crystal, symmetry, system, theory, computed band gap [eV]
GaTlSSe, P63mc, "(0001) biaxial strain, ε = +2.4%", HSE06+D3(BJ), 0.56
In3Cd2NaBa6, Immm, "(010) biaxial strain, ε = -1%", HISS+SOC, 0.00
TaFeTe3, P21/m, -, PBEsol+DMFT, 0.00
AuLa3N3, P4/mmm, -, HSEsol, 0.00
CdCaSr, P4/nmm, -, HSE06, 0.00
ZnCoHf, Cmcm, uniaxially strained by -0.75% along [100], HSE12s+SOC, 0.00
SnIrMnTi, F-43m, -, HSE06, 1.26
PbNiRhCd, F-43m, -, PBEsol, 0.00
InAl3AsSb3, Cm, -, M06, 1.44
ordered CaS0.5Se0.5, P-4m2, -, mBEEF, 3.87
ZnSr2O3, Immm, -, vdW-DF-cx, 1.08
GaIn3Se3S, R3m, [1-100]–[0001] shear strain: +4.5%, HSE06+D3(BJ), 1.23
Al4AuRu3, Pmmm, -, HSE06, 0.00
Cu4K4SeS3, Imm2, -, HSE06, 1.45
In2AlBAs4, Amm2, -, HSE06, 0.23
Sn2OFI, Cmme, -, revM11, 7.01